First-principles data

Task: estimate the r2SCAN+rVV10 result for rhombohedrally stacked bilayer WSi2N4 (AbBcBbA–BcCaCcB) (compressed along the stacking direction at 8 GPa, stacking written bottom first, anions in caps) (remark: not checked against measurements).
Answer: valence band maximum relative to the vacuum above (at Γ) -4.672 eV, share of the valence band maximum on layer 1 from the bottom 97 %, share of the valence band maximum on layer 2 from the bottom 3 %, conduction band minimum relative to the vacuum above (at K) -2.892 eV, share of the conduction band minimum on layer 1 from the bottom 0.00 % and share of the conduction band minimum on layer 2 from the bottom 100 %

Q: What does rev-vdW-DF2 with spin-orbit coupling give for a monolayer of MgCl2 stacked on an identically oriented PtSe2 monolayer in the AbC AbC arrangement (sites labeled bottom to top, uppercase for anions and lowercase for cations, strained to the same lattice parameter) (remark: not checked against measurements)?
A: The valence band maximum relative to the vacuum above (at Γ) is -5.382 eV, the share of the valence band maximum on layer 1 from the bottom is 100 %, the share of the valence band maximum on layer 2 from the bottom is 0.00 %, the conduction band minimum relative to the vacuum above (at 0.44 of the way from Γ to M) is -4.286 eV, the share of the conduction band minimum on layer 1 from the bottom is 98 % and the share of the conduction band minimum on layer 2 from the bottom is 2 %.

Q: What does r2SCAN+rVV10 give for a CuGaP2S6 monolayer with the CuInP2S6 prototype structure (relaxed from polar initial geometry, dipole pointing upward) (remark: not checked against measurements; another form is lower than the polar one)?
A: The valence band maximum relative to the vacuum above (at Γ) is -5.956 eV and the conduction band minimum relative to the vacuum above (at Γ) is -4.078 eV.

Task: estimate the DFT (PBEsol) result for α-In2Se3-type Al2S2Se QL, atomic order S-Al-S-Al-Se (bottom first) (reversed polarity (4-fold metal at top), cell clamped to the polar one (4-fold metal at bottom)) (remark: not checked against measurements).
Answer: valence band maximum relative to the vacuum above -5.194 eV and conduction band minimum relative to the vacuum above -2.899 eV

Task: estimate the optB86b-vdW result for a bilayer of MoSiGeN4 (N-Si-N-Mo-N-Ge-N from the bottom) in AbBcBbA BcCaCcB stacking (site letters run upward through the stack, cations lowercase and anions uppercase) (remark: not checked against measurements).
Answer: valence band maximum relative to the vacuum above -5.901 eV and conduction band minimum relative to the vacuum above -4.965 eV

Q: What does HSE06 on r2SCAN+rVV10 geometries give for double-layer WSSe with AbA BcB stacking order and S-terminated outer surfaces (planes S, W, Se, Se, W, S) (biaxially strained by -2%, stacking written from the bottom layer up, anion sites capitalized) (remark: not checked against measurements)?
A: The valence band maximum relative to the vacuum above (at K) is -6.129 eV, the share of the valence band maximum on layer 1 from the bottom is 1 %, the share of the valence band maximum on layer 2 from the bottom is 99 %, the conduction band minimum relative to the vacuum above (at 0.53 of the way from Γ to K) is -4.078 eV, the share of the conduction band minimum on layer 1 from the bottom is 55 % and the share of the conduction band minimum on layer 2 from the bottom is 45 %.

Task: estimate the optB86b-vdW result for MoSe2, 5 layers, stacked AbA BcB CaC BcB CaC (site letters run upward through the stack, cations lowercase and anions uppercase) (remark: not checked against measurements).
Answer: valence band maximum relative to the vacuum above -5.217 eV and conduction band minimum relative to the vacuum above -4.286 eV

Q: What does DFT (PBEsol) give for 1L-Ga2O3 (α-In2Se3 type) (polar starting point (bottom metal in tetrahedra, top metal in octahedra), relaxed) (remark: not checked against measurements)?
A: The valence band maximum relative to the vacuum above is -8.571 eV and the conduction band minimum relative to the vacuum above is -7.114 eV.

Task: estimate the DFT-LDA result for a bilayer of GaSe-type Ga2SSe (S-Ga-Ga-Se from the bottom) in AbbA CaaC stacking (site letters run upward through the stack, cations lowercase and anions uppercase) (remark: not checked against measurements).
Answer: valence band maximum relative to the vacuum above -5.611 eV and conduction band minimum relative to the vacuum above -3.919 eV

Q: What does r2SCAN+rVV10 give for a bilayer of GaSe-type Ga2SSe (Se-Ga-Ga-S from the bottom) on SnS2 in AbC AccA stacking (sites labeled bottom to top, uppercase for anions and lowercase for cations, strained to the same lattice parameter) (remark: not checked against measurements)?
A: The valence band maximum relative to the vacuum above (at 0.24 of the way from Γ to K) is -6.300 eV, the share of the valence band maximum on layer 1 from the bottom is 7 %, the share of the valence band maximum on layer 2 from the bottom is 93 %, the conduction band minimum relative to the vacuum above (at M) is -5.323 eV, the share of the conduction band minimum on layer 1 from the bottom is 97 % and the share of the conduction band minimum on layer 2 from the bottom is 3 %.

Task: estimate the r2SCAN+rVV10 result for 4L GaSe (AbbA/BaaB/AccA/CaaC) (site letters run upward through the stack, cations lowercase and anions uppercase) (remark: not checked against measurements).
Answer: valence band maximum relative to the vacuum above (at 0.07 of the way from Γ to K) -5.506 eV, share of the valence band maximum on layer 1 from the bottom 13 %, share of the valence band maximum on layer 2 from the bottom 35 %, share of the valence band maximum on layer 3 from the bottom 37 %, share of the valence band maximum on layer 4 from the bottom 14 % and conduction band minimum relative to the vacuum above (at Γ) -3.789 eV

Task: estimate the DFT-LDA result for a bilayer of GaSe-type Ga2SSe (Se-Ga-Ga-S from the bottom) on GaS in AbbA BccB stacking (sites lettered from the bottom, anions in capitals, strained to a common lattice) (remark: not checked against measurements).
Answer: valence band maximum relative to the vacuum above -6.111 eV and conduction band minimum relative to the vacuum above -4.305 eV

Task: estimate the PBEsol with spin-orbit coupling result for an α-In2Se3-type monolayer of Al2Se2Te (Se-Al-Se-Al-Te from the bottom) (relaxed from a polar start, fourfold metal below and sixfold above) (remark: not checked against measurements; rough, as the gap is nearly or fully closed).
Answer: valence band maximum relative to the vacuum above (at Γ) -4.836 eV and conduction band minimum relative to the vacuum above (at Γ) -4.813 eV

Task: estimate the PBEsol with spin-orbit coupling result for the NbOI2-type NbOClBr monolayer with Cl-bridged metal dimers (Cl and Br alternating on the bridges) (relaxed from a polar initial structure) (remark: not checked against measurements).
Answer: valence band maximum relative to the vacuum above (at 0.67 of the way from X to S) -5.879 eV and conduction band minimum relative to the vacuum above (at Y) -5.100 eV

Task: estimate the optB86b-vdW result for the van der Waals bilayer of monolayer H-MoTe2 on polar monolayer CuBiP2S6 (√3×√3 on 1×1 cells, rotated by 30°, the polar layer strained to fit, the polar layer's dipole towards H-MoTe2, which lies on its side with the Cu) (remark: not checked against measurements).
Answer: valence band maximum relative to the vacuum above -5.045 eV and conduction band minimum relative to the vacuum above -3.885 eV

Task: estimate the rev-vdW-DF2 with spin-orbit coupling result for 6L WSe2 (AbA/CaC/AbA/BcB/CaC/AbA) (site letters run upward through the stack, cations lowercase and anions uppercase) (remark: not checked against measurements).
Answer: valence band maximum relative to the vacuum above (at K) -5.085 eV, share of the valence band maximum on layer 1 from the bottom 0.00 %, share of the valence band maximum on layer 2 from the bottom 0.00 %, share of the valence band maximum on layer 3 from the bottom 0.00 %, share of the valence band maximum on layer 4 from the bottom 0.00 % and share of the valence band maximum on layer 5 from the bottom 1 %

Q: What does DFT-LDA give for SnSSe(Se-Sn-S)/SnSe2 in AbC AbC stacking, SnSSe on top and its atoms listed from the bottom (sites labeled bottom to top, uppercase for anions and lowercase for cations, strained to the same lattice parameter) (remark: not checked against measurements)?
A: The valence band maximum relative to the vacuum above is -6.292 eV and the conduction band minimum relative to the vacuum above is -5.721 eV.

Q: What does optB86b-vdW give for a bilayer of GaSe-type Ga2SeTe (Te-Ga-Ga-Se from the bottom) on ZrSe2 in AbC AccA stacking (sites lettered from the bottom, anions in capitals, strained to a common lattice) (remark: not checked against measurements; rough, as the gap is nearly or fully closed)?
A: The valence band maximum relative to the vacuum above is -5.239 eV and the conduction band minimum relative to the vacuum above is -5.242 eV.

Task: estimate the HSE06 on r2SCAN+rVV10 geometries result for a bilayer of H-MoSeTe (Se-Mo-Te from the bottom) on H-MoSeTe (Te-Mo-Se from the bottom) in AbA BcB stacking (site letters run upward through the stack, cations lowercase and anions uppercase) (remark: not checked against measurements).
Answer: valence band maximum relative to the vacuum above (at Γ) -4.533 eV, share of the valence band maximum on layer 1 from the bottom 48 %, share of the valence band maximum on layer 2 from the bottom 52 %, conduction band minimum relative to the vacuum above (at K) -3.431 eV, share of the conduction band minimum on layer 1 from the bottom 100 % and share of the conduction band minimum on layer 2 from the bottom 0.00 %

Task: estimate the DFT (PBEsol) result for an SnS-type monolayer of SnGeSSe (Ge and Se above, Sn and S below) (relaxed from a polar start) (remark: not checked against measurements).
Answer: valence band maximum relative to the vacuum above -4.622 eV and conduction band minimum relative to the vacuum above -3.633 eV

Task: estimate the rev-vdW-DF2 result for a GaS multilayer of 4 layers with stacking sequence AbbA, CaaC, AbbA, BaaB (site letters run upward through the stack, cations lowercase and anions uppercase) (remark: not checked against measurements).
Answer: valence band maximum relative to the vacuum above -5.929 eV and conduction band minimum relative to the vacuum above -4.176 eV

Q: What does rev-vdW-DF2 give for monolayer WSe2 on a polar monolayer of CuBiP2Se6 (2×2 on 1×1 cells, the polar layer strained to fit, the polar layer's dipole towards WSe2, which lies on its side with the Cu) (remark: not checked against measurements)?
A: The valence band maximum relative to the vacuum above is -5.327 eV and the conduction band minimum relative to the vacuum above is -4.368 eV.

Task: estimate the rev-vdW-DF2 with spin-orbit coupling result for a bilayer of GaSe-type GaInTe2 (Te-Ga-In-Te from the bottom) in AbbA BaaB stacking (sites lettered from the bottom, anions in capitals) (remark: not checked against measurements).
Answer: valence band maximum relative to the vacuum above (at 0.14 of the way from Γ to M) -5.131 eV, share of the valence band maximum on layer 1 from the bottom 39 %, share of the valence band maximum on layer 2 from the bottom 61 %, conduction band minimum relative to the vacuum above (at M) -4.481 eV, share of the conduction band minimum on layer 1 from the bottom 53 % and share of the conduction band minimum on layer 2 from the bottom 47 %

Task: estimate the HSE06 on r2SCAN+rVV10 geometries result for a bilayer of BiTeBr (Br-Bi-Te from the bottom) on BiTeBr (Te-Bi-Br from the bottom) in AbC AcB stacking (site letters run upward through the stack, cations lowercase and anions uppercase) (remark: not checked against measurements).
Answer: valence band maximum relative to the vacuum above (at 0.20 of the way from Γ to K) -6.127 eV, share of the valence band maximum on layer 1 from the bottom 42 %, share of the valence band maximum on layer 2 from the bottom 58 %, conduction band minimum relative to the vacuum above (at Γ) -3.988 eV, share of the conduction band minimum on layer 1 from the bottom 55 % and share of the conduction band minimum on layer 2 from the bottom 45 %

Task: estimate the rev-vdW-DF2 with spin-orbit coupling result for an antiparallel bilayer of GaSe-type AlTe in AbbA CbbC stacking (sites lettered from the bottom, anions in capitals) (remark: not checked against measurements).
Answer: valence band maximum relative to the vacuum above (at 0.08 of the way from Γ to K) -5.126 eV, share of the valence band maximum on layer 1 from the bottom 50 %, share of the valence band maximum on layer 2 from the bottom 50 %, conduction band minimum relative to the vacuum above (at 0.96 of the way from Γ to M) -3.790 eV, share of the conduction band minimum on layer 1 from the bottom 50 % and share of the conduction band minimum on layer 2 from the bottom 50 %

Task: estimate the DFT-LDA result for PtSSe on GaS with the Se plane at the interface (Se-Pt-S upward), AbbA BaC stacking (sites labeled bottom to top, uppercase for anions and lowercase for cations, strained to the same lattice parameter) (remark: not checked against measurements).
Answer: valence band maximum relative to the vacuum above -6.476 eV and conduction band minimum relative to the vacuum above -5.027 eV

Q: What does DFT (PBEsol) give for α-In2Se3-type monolayer Ga2SeTe2 (Se-Ga-Te-Ga-Te, bottom to top) (polar starting point (bottom metal in tetrahedra, top metal in octahedra), relaxed) (remark: not checked against measurements; rough, as the gap is nearly or fully closed; another form is lower than the polar one)?
A: The valence band maximum relative to the vacuum above is -4.794 eV and the conduction band minimum relative to the vacuum above is -4.954 eV.

Task: estimate the rev-vdW-DF2 with spin-orbit coupling result for ZrSSe(S-Zr-Se)/PtSe2 in AbC BcA stacking, ZrSSe on top and its atoms listed from the bottom (sites labeled bottom to top, uppercase for anions and lowercase for cations, strained to the same lattice parameter) (remark: not checked against measurements).
Answer: valence band maximum relative to the vacuum above (at Γ) -5.780 eV, share of the valence band maximum on layer 1 from the bottom 92 %, share of the valence band maximum on layer 2 from the bottom 8 %, conduction band minimum relative to the vacuum above (at M) -5.379 eV, share of the conduction band minimum on layer 1 from the bottom 2 % and share of the conduction band minimum on layer 2 from the bottom 98 %

Q: What does rev-vdW-DF2 give for a bilayer of GaSe-type GaInS2 (S-In-Ga-S from the bottom) on PtSe2 in AbC BccB stacking (sites labeled bottom to top, uppercase for anions and lowercase for cations, strained to the same lattice parameter) (remark: not checked against measurements)?
A: The valence band maximum relative to the vacuum above is -5.499 eV and the conduction band minimum relative to the vacuum above is -4.401 eV.

Task: estimate the r2SCAN+rVV10 result for a MoS2 multilayer of 6 layers in the AbA BcB AbA CaC BcB CaC stacking order (site letters run upward through the stack, cations lowercase and anions uppercase) (remark: not checked against measurements).
Answer: valence band maximum relative to the vacuum above (at Γ) -5.448 eV, share of the valence band maximum on layer 1 from the bottom 9 %, share of the valence band maximum on layer 2 from the bottom 39 %, share of the valence band maximum on layer 3 from the bottom 35 %, share of the valence band maximum on layer 4 from the bottom 14 % and share of the valence band maximum on layer 5 from the bottom 3 %

Q: What does rev-vdW-DF2 with spin-orbit coupling give for a bilayer of α-In2Se3-type Al2Se3 (fourfold side up) on α-In2Se3-type Al2Se3 (fourfold side down) in AbBcA BcAaB stacking (sites lettered from the bottom, anions in capitals) (remark: not checked against measurements)?
A: The valence band maximum relative to the vacuum above (at Γ) is -4.818 eV, the share of the valence band maximum on layer 1 from the bottom is 50 %, the share of the valence band maximum on layer 2 from the bottom is 50 %, the conduction band minimum relative to the vacuum above (at M) is -3.287 eV, the share of the conduction band minimum on layer 1 from the bottom is 50 % and the share of the conduction band minimum on layer 2 from the bottom is 50 %.

Task: estimate the optB86b-vdW result for a 5-layer stack of InSe in AbbA BccB AbbA BccB CaaC stacking (site letters run upward through the stack, cations lowercase and anions uppercase) (remark: not checked against measurements).
Answer: valence band maximum relative to the vacuum above -5.567 eV and conduction band minimum relative to the vacuum above -4.970 eV